DFT results

* In2TeSe (R3m, No. 160), sheet, 1 layer: PBE+D4 cleavage energy 0.3 J m⁻²
* SbTiNbO6 (P-1), N substituting for O (site 4 of 6), 8.33% N: LDA total magnetic moment per cell 1 Bohr magnetons, largest single-site spin moment (m_max) 0.682 Bohr magnetons
* Al (Fm-3m, No. 225): revPBE near-Fermi-level density of states (DOS, window half-width ≈ 0.4 eV) 0.400 states/eV per atom
* Al4NAs2P (Pmm2, No. 25): PBEsol mean atomic volume 18 A^3/atom
* fluorite CaF2, oxygen replacing fluorine (OF), 1 in 16: optB88-vdW total magnetic moment per cell 1 Bohr magnetons, largest single-site spin moment (m_max) 0.802 Bohr magnetons
* Zr2Au (I4/mmm), (101) surface, 12.6 Å film: PBEsol work function Φ 3.4 eV
* Zn2CdSn3O6 (Cm): LDA (remark: doubtful: it includes the strain energy of another functional's geometry) ΔH_mix relative to CdSnO2 (Cm) and ZnSnO2 (Cm) 10.25 meV atom⁻¹
* Bi3Sb3Se5S4, sheet: PBE+D3(BJ) CBM effective mass 0.14 mₑ
* tetragonal LaC2 (I4/mmm, No. 139), cerium replacing lanthanum (CeLa), 1 in 8: LDA (remark: doubtful) near-Fermi-level density of states (DOS, window half-width ≈ 0.4 eV) 0.567 states/eV per atom
* YVS6 (Pm), sheet, 1 layer: rev-vdW-DF2 near-Fermi-level density of states (DOS, window half-width ≈ 0.2 eV) 0.295 states/eV per atom
* Ge2SiC (11-20) surface (R3m, No. 160), 8.8 Å film: rSCAN near-Fermi-level density of states (DOS, window half-width ≈ 0.2 eV) 0.257 states/eV per atom
* tin lead sulfide SnPb2S3 (Immm, No. 71), (010) surface plane, 8.8 Å film: HSEsol electron affinity 3.4 eV
* Rb2B2SeS5 (P21): PET-MAD-S 1.6+D3(BJ) (machine-learned potential) GH 10.73 GPa, Hill-averaged Young's modulus 27.68 GPa, maximum zone-centre vibrational frequency of the computational cell 726.2 cm⁻¹, ΔH_mix relative to RbBSe3 (P21/c) and RbBS3 (P21/c) -7.739 meV atom⁻¹, Hill-averaged Poisson ratio 0.290, polycrystalline P-wave velocity 3.422 km/s
* CdHg5S6 (P31m): r2SCAN D_calc 6.974 g/cm³, mean NN distance 2.556 Å, lattice constant a 7.255 Å, c-axis length 6.830 Å, average bond length from Cd to its 4 closest atoms 2.547 Å, average bond length from Hg to its 4 closest atoms 2.567 Å
* Mn-Ni compound MnNi4 (I4/mmm, No. 139), (110) surface plane, 3.4 Å film: PBEsol (remark: doubtful) work function Φ 5.1 eV
* Ta-Nb-Mo compound Ta2NbMo4 (Fmm2, No. 42): PBE lattice constant a 3.211 Å, b-axis lattice constant 4.617 Å, c-axis length 31.62 Å
* B20 PtAl (P213): r2SCAN+rVV10 (remark: doubtful) near-Fermi-level density of states (DOS, window half-width ≈ 0.4 eV) 0.148 states/eV per atom
* niobium tungsten selenide NbWSe4 (P-6m2, No. 187), neutral vacant niobium site (VNb), 24-atom cell: PBE+D3(BJ) mean radial shift ⟨Δr⟩ of the defect's first neighbours (negative if inward) 0.004 Å, maximum host-atom displacement Δr_max 0.065 Å
* BN (P-6m2, No. 187), sheet, 3 layers: rev-vdW-DF2 mean NN distance 1.449 Å, distance between the outermost atomic planes 6.547 Å, mean spacing of neighbouring layers 3.273 Å
* WSSe, bismuth replacing selenium (BiSe) in a sheet, 8.33% Bi: PBEsol (remark: doubtful) work function Φ 4.8 eV
* gray antimony (Sb), arsenic at a substitutional site (AsSb), 1 in 32: PBEsol (remark: doubtful: it includes the strain energy of another functional's geometry) substitution energy 0.1 eV
* zirconium titanium nitride ZrTi3N4 (C2/m, No. 12), (010) surface plane, 4.6 Å film: PBEsol near-Fermi-level density of states (DOS, window half-width ≈ 0.2 eV) 0.530 states/eV per atom
* Bi2SbTe3 (P3m1, No. 156), neutral vacant tellurium site (VTe) (site 4 of 6), 36-atom cell, from the pure elements: r2SCAN+D3(BJ) (remark: doubtful: it includes the strain energy of another functional's geometry) energy of formation 1.8 eV
* ScAlO3 (R3c), (11-20) surface, 7.6 Å film: r2SCAN specific surface energy 1.7 J m⁻²